HSE06 run on H-occupied O vacancy in amorphous In-Ta oxide with In:Ta = 5:1, Fermi level at the conduction band minimum, against ½O2 and ½H2 (remark: a learned potential made the glass; not checked against measurements; single trapped electrons weren't searched, and may be lower in hybrids) finished: standard deviation of the formation energy over sites, charge state +1 = 0.52 eV
HSE06 run on near-interface C_O plus H in an a-Al2O3/a-InGaZnO4 stack, 6.9 Å into the amorphous InGaZnO4 from interface 1 (remark: one site in one model) finished: spin-only total magnetic moment of the supercell, charge state +5 = 0.00 Bohr magnetons
rev-vdW-DF2 run on cleavage of CH3OH* into CH3O* and H* on the (111) face of rhodium predosed with 2.5 Me-amd per square nanometre, 1.57 nm² cell, Me-amd: N,N'-dimethylacetamidinate (remark: this method missed its lab check on clean surfaces' barriers) finished: transition-state energy relative to the adsorbed reactant = 0.75 eV, reverse Ea relative to isolated adsorbed products = 0.77 eV
HISS run on monoclinic hafnium oxide, N_{O}-N_{O} associate, on the O site with 3 Hf neighbours at a mean 2.08 Å and the O site with 3 Hf neighbours at a mean 2.08 Å, net spin 1 μB at charge +3 and 2 μB at charge +2, in a metastable form at charge +2 (remark: it has rearranged away from the named sites; this method missed its lab check) finished: trap level Et − Ev (3+/2+) = 2.84 eV, trap depth Ec − Et (3+/2+) = 3.74 eV
harmonic transition-state theory on optB88-vdW//rev-vdW-DF2 run on the reaction Ir(cod)(Cp)* → Ir(cyclo[CCHCHCHCH])(cod)* + H* on Ir(211), cod: 1,5-cyclooctadiene (remark: the same calculation in rev-vdW-DF2 missed its lab check on barriers; an adsorbate's ring lies on the surface, and has nearly left its metal; the barrier may be far too high, as the path may not begin at the reactant's lowest pose; DFT didn't follow the whole path) finished: 200 °C forward rate constant, log10(k/s⁻¹) = 0.2, 300 °C forward rate constant, log10(k/s⁻¹) = 2.3, 400 °C forward rate constant, log10(k/s⁻¹) = 3.8, log10 of the reverse rate constant in s⁻¹ at 300 °C, per site at unit coverages = -10.7
r²SCAN+rVV10 run on α-Al2O3(0001) slab with a fluorinated surface holding 10.2 F per nm², reaction Al(CF3COO)2* + F* + CF3COOH(g) → Al(CF3COO)3* + HF(g) at a top Al atom (originally bonded to 3 F and 3 O), in a rebuilt form of the surface, 1.37 nm² cell (remark: not checked against measurements; a state may be metastable; the surface has many rebuilt forms, and lower ones may exist) finished: reaction energy of the ligand uptake step = 0.12 eV
r²SCAN+rVV10 on r²SCAN geometries run on single interstitial Rh atom in a-ZrO2, charge 0, mean over cells (remark: not checked against measurements; a learned potential made the glass) finished: Em for migration 10 Å away from the lowest-energy site = 2.17 eV
r²SCAN run on amorphous In-Ga oxide (In:Ga = 2:1), Ga atom (neighbours O at 1.82, 1.85 and 1.86 Å; H at 1.57 Å; nearest metal Ga at 3.14 Å; 1.57 Å from the defect) at an O vacancy holding one H (charge -1; as H on metal; the missing O was bonded to 1 In and 2 Ga; nearest metals In at 1.7 Å, Ga at 1.9 Å, Ga at 2.4 Å, In at 3.2 Å and Ga at 3.4 Å) (remark: such values missed their lab check; a learned potential made the glass; it may ionize in a larger cell; metals trap two of the electrons, and in HSE06 such forms are almost never as stable as charge +1) finished: ⁷¹Ga quadrupolar coupling constant C_Q = 8.0 MHz, ηQ = 0.42
r²SCAN run on a-InGaZnO (In:Ga:Zn = 2:1:1), metal atom (of those within 4 Å) whose 1s level changes most at an O vacancy (charge +2) (remark: such values missed their lab check; a learned potential made the glass; some sites aren't minima in HSE06; most sites include a lasting rearrangement of the glass) finished: magnitude of the ⁶⁷Zn quadrupole coupling constant C_Q, averaged over 12 sites where the metal is Zn = 32.9 MHz, min abs(C_Q) of ⁶⁷Zn over 12 sites where the atom is Zn = 17.5 MHz, largest absolute ⁶⁷Zn quadrupole coupling constant C_Q among 12 sites occupied by Zn = 60.6 MHz, 1σ spread in the magnitude of C_Q(⁶⁷Zn) across 12 Zn sites = 14.0 MHz, ⁶⁷Zn quadrupole coupling constant magnitude C_Q averaged over the 3 sites where the ⁶⁷Zn bonds to 3 O = 53.5 MHz, ⁶⁷Zn quadrupole coupling constant magnitude C_Q averaged over the 8 sites where the ⁶⁷Zn bonds to 4 O = 26.8 MHz
HSE06 run on Si2N2O (Cmc21), B on Si's site next to B on Si's site, charge -1, spin 1/2, about C1 symmetry, nucleus: N with 1 B at 1.59 Å and 2 Si at 1.71 to 1.73 Å, 2.64 Å from the atom with the most spin finished: ¹⁴N principal hyperfine coupling constant (smallest in magnitude) = 4.26 MHz, ¹⁴N A-tensor eigenvalue of intermediate magnitude = 4.45 MHz, largest-magnitude principal value of the ¹⁴N hyperfine tensor = 9.75 MHz, core spin-polarisation contribution to the ¹⁴N Fermi contact term = -1.61 MHz
ωB97M-V/C-PCM//B3LYP-D4 run on the aqueous cleavage of the Si-O bond of SiF3-OSiH3 (a cluster model of SiO2) by F⁻, no further explicit waters, etchant at 1 mol/L, associative path (remark: this method missed its lab check; no saddle was found, so a constrained structure stands in for it; with so few waters the separated reactants lie too high, so the etchant seems too reactive) finished: G_rel(TS2) at 25 °C (Si–O bond rupture, isolated reactants = 0) = 51.2 kJ/mol
r²SCAN with HSE06 band edges run on ordered Mg0.5Zn0.5O (Pmc21, No. 26), Pd_{Zn}, an ordered alloy finished: ZPL (e⁻ capture at q = +1) = 2.10 eV, relaxation energy for electron capture in charge state +1 = 0.81 eV, mean energy of the phonons coupled to electron capture by a center of charge +1 = 66 meV, S (Huang–Rhys, lower bound) for e⁻ capture at q = +1 = 12.2, classical barrier for nonradiative electron capture in the +1 charge state = 0.51 eV, photoluminescence linewidth at 300 K for recombination of a conduction-band electron with the defect in charge state +1 = 0.59 eV
PBEsol + Landauer transport run on Mn substituting for Si at the Σ3 (112)[1-10] symmetric tilt grain boundary in fluorite CoSi2, 2.89 solute atoms per nm² (remark: the same calculation in r2SCAN missed its lab check on pure metals' clean boundaries; what a magnetic solute adds depends strongly on the functional; may not be converged) finished: AR_↑ = 4.04 fΩ m², spin-down specific resistance = 3.98 fΩ m²
LDA run on Hf0.75Zr0.25O2:Gd (Pca2₁, 6.25% cation-site substitution, 1.56% of O sites vacant for charge balance), stress-free, one quasi-random Hf23Zr7Gd2O63 cell, lowest unconstrained path found for polarization reversal in 32 formula units (remark: not checked against measurements) finished: energy barrier to polarisation reversal, ΔEb = 46.4 meV per formula unit
RPBE + harmonic transition-state theory on rescaled rev-vdW-DF2 geometries and vibrations run on O migration toward the surface in the N-terminated ε-phase TaN(10-11) slab, 1.2 O atoms/nm², from its most stable site up to 2.15 Å deep to that on the surface (remark: not checked against measurements; metastable, as a structure with a displaced host atom lies lower) finished: common logarithm of the first-order rate constant (s⁻¹) at 200 °C = 12.8, common logarithm of the first-order rate constant (s⁻¹) at 300 °C = 12.9, common logarithm of the first-order rate constant (s⁻¹) at 400 °C = 12.9
r²SCAN on HSE06 geometries run on β-gallium oxide, Fe_{Ga}-Li_{Ga} associate, charge -2, spin 5/2, on the Ga site with 6 O at a mean 2.00 Å and the Ga site with 6 O at a mean 2.00 Å, about C1 symmetry, nucleus: O with 2 Ga at 1.81 to 1.93 Å, 1 Fe at 2.01 Å and 1 Li at 2.28 Å, 2.01 Å from the atom with the most spin (remark: in a test radical the isotropic part was over 25% off the all-electron value) finished: isotropic ¹⁷O hyperfine constant A_iso = -15.0 MHz, ¹⁷O dipolar hyperfine coupling T (A∥ = a_iso + 2T) = -2.60 MHz
r²SCAN+rVV10 run on a-Si3N4 with 4.3 NH2 sites/nm² and 4.3 NH sites/nm², band of the antisymmetric N-H stretch of hydrogen-bonded NH2 bonded to Si (one mode per cell) at the reacting site before the step N-H* + HfCl4 → N-HfCl3* + HCl, 1.2 nm² cell (remark: not checked against measurements; one small patch, and a learned potential made the glass) finished: infrared intensity per cell for polarization perpendicular to the surface = 1.1 km/mol
LAK on r²SCAN geometries run on a-InGaZnO (In:Ga:Zn = 1:4:1), Ga atom (with a share of the trapped electrons; neighbours O at 1.90, 1.95 and 1.97 Å; nearest metal Ga at 2.46 Å; 1.67 Å from the defect) at an O vacancy (charge 0; the missing O was bonded to 3 Ga; nearest metals Ga at 1.4 Å, Ga at 1.7 Å, Ga at 2.0 Å, Ga at 3.3 Å and Ga at 3.7 Å) (remark: such values missed their lab check; a learned potential made the glass; includes a lasting rearrangement of the glass) finished: ⁷¹Ga quadrupolar coupling constant C_Q = -28.2 MHz, ηQ = 0.83
BEEF-vdW on rev-vdW-DF2 geometries run on bare Mo(110) substrate, ordered monolayer of the alcohol C4H10O (R-OH → RO* + ½ H2, R = butyl), 4.09 molecules per nm², 2 per cell (remark: this kind of calculation missed its lab check; such changes were mostly too negative) finished: overlayer-induced change in work function ΔW = -1.85 eV
rev-vdW-DF2 run on a-InGaZnO4 terminated by OH at an areal density of 6.9 nm⁻², band of the O-H stretch of OH bonded to Ga (one mode per cell) at the reacting site before the step O-GaMe2* + H2O → O-GaMe(OH)* + CH4 (earlier: GaMe3 binds at O-H and loses Me as CH4), 1.2 nm² cell (remark: one small patch, and a learned potential made the glass) finished: average bond length for the stretching mode = 0.973 Å
r²SCAN run on cubic indium oxide, N_{i}, net spin 2 μB at charge +1 and 1 μB at charge 0 (remark: the host also self-traps holes; such values missed their lab check) finished: PL band width W(0 K) for hole capture by the 0 state = 0.44 eV
PBEsol ΔSCF on r²SCAN+rVV10 geometries run on OH/H-terminated Si(100)-(2×1) (one of each per dimer, all OH on the same side of the dimer row), C atom (in a molecule with no bond to the surface; bonded to H and 2 N; C-N 1.32 to 1.35 Å) of intact adsorbed 1,2,4-triazole, coverage 0.85 per nm² (remark: not checked against measurements; the surface is metastable, as it has a lower form) finished: core-level C 1s binding-energy shift (relative to C bonded to H and 2 N in gaseous triazole, 1.32 and 1.36 Å from its heavy neighbours) = -1.15 eV
RPBE//rev-vdW-DF2 run on decomposition of surface-bound HCOOH to surface-bound HCOO and H on Ru(10-15) with 8.9 coadsorbed CO per nm², 1.35 nm² cell (remark: not checked against measurements; the layer rearranges into a higher form than its reference, and a lower one may exist; the search may have missed a lower arrangement of the layer) finished: ΔE_rxn (species adsorbed separately) = -0.33 eV
LAK ΔSCF on r²SCAN geometries run on a-InGaZnO (In:Ga:Zn = 2:3:1), O atom (neighbours Ga at 1.83 Å (which has 4 O), In at 2.07 Å (6 O), In at 2.19 Å (5 O)), defect-free, quenched sample 6 (remark: not checked against measurements; a learned potential made the glass) finished: O 1s BE shift vs. mean O BE of the defect-free film = -0.02 eV
HSE06 on r²SCAN+rVV10 geometries run on 2H-WS2 (space group P63/mmc) with Se replacing 2.08% of the S atoms (7.7×10²⁰ cm⁻³), bulk layered crystal, periodic array of neutral dopants, at the undoped r2SCAN+rVV10 lattice, no spin-orbit coupling (remark: this method missed its lab check) finished: calculated change in Eg with doping (host-like valence edge to host-like conduction edge) = -0.011 eV
PBEsol on r²SCAN+rVV10 geometries run on a shorted capacitor of wurtzite Al0.67Sc0.33N (0001) between Ti-ended TiN(111) electrodes, 8 cation planes thick, ordered alloy with zigzag chains of the rarer cation, rock-salt TiN strained to fit the film, abrupt single-domain model, with 1 N removed and 1 O added for each outermost cation at its top interface, polarized toward the top interface (remark: not checked against measurements; the electrode is strained by up to 5.6%; a band edge is near the Fermi level in r2SCAN+rVV10, so carriers may spill into the film) finished: n-type Schottky barrier shift at the top interface with respect to the stoichiometric case = -1.57 eV
harmonic transition-state theory on RPBE//rev-vdW-DF2 run on reaction AlH3(N(CH3)3)* → AlH3* + N(CH3)3* on Al/Rh-terminated RhAl(110) precovered with 15.8 Al per nm², 1.01 nm² cell (remark: the barrier may be too high, as the path starts above the reactants' lowest state; the surface itself rearranges; may be too fast, as any rise to the separated fragments isn't counted) finished: log₁₀ of the surface reaction probability per collision from the gas phase at 300 °C = -4.9
ωB97M-V//ωB97X-D3(BJ) run on the gas-phase dissociative electron attachment e⁻ + SeCl(NEt2) → SeCl + NEt2⁻ (remark: not checked against measurements) finished: reaction threshold energy from thermochemistry at 0 K = 1.61 eV
r²SCAN+rVV10 run on wurtzite GaN with Ca on 4.17% of the cation sites and Sn on 4.17% of the cation sites, stress-free, one quasi-random Ga44Ca2Sn2N48 cell, uniform polarization reversal through the layered hexagonal structure finished: VTS per cation = 22.80 Å^3, lattice parameter ratio c/a of the transition-state structure = 1.405, calculated band gap (at the transition state) = 1.6 eV
r²SCAN run on amorphous gallium zinc oxide with an atomic Ga:Zn ratio of 1:1, Ga atom (neighbours O at 1.83, 1.88 and 1.90 Å; H at 1.56 Å; nearest metal Zn at 3.03 Å; 1.56 Å from the defect) at interstitial H (charge -1; as H on metal; nearest metals Ga at 1.6 Å, Zn at 2.1 Å, Ga at 2.9 Å, Zn at 3.0 Å and Zn at 3.3 Å) (remark: such values missed their lab check; a learned potential made the glass; usually not the lowest form at this charge) finished: ⁷¹Ga quadrupolar coupling constant C_Q = -20.8 MHz, ηQ = 0.38
RPBE on r²SCAN geometries run on V on W's site in amorphous Ru46W28N26, mean over sites (remark: not checked against measurements; a learned potential made the glass; only 2 sites gave a value; sites were chosen for an easy hop of the host's atom) finished: energy gained on bringing a W vacancy from far away to a neighbouring site = -0.03 eV, ΔE‡ for the hop into a neighboring W vacancy = 0.76 eV, difference in vacancy-mediated diffusion activation energy from W self-diffusion, taken as barrier difference less vacancy binding energy = -0.51 eV
r²SCAN on HSE06 geometries run on 3C-silicon carbide, Au_{Si}, 3C polytype, charge 0, spin 3/2, about Td symmetry, nucleus: Si with 4 C at 1.88 to 1.89 Å, 6.18 Å from the atom with the most spin, mean of 12 alike (remark: the isotropic part lacks core polarization) finished: isotropic hyperfine interaction with the ²⁹Si nucleus = -0.75 MHz, silicon-29 dipolar hyperfine coupling constant (A∥ − A_iso)/2 = -0.34 MHz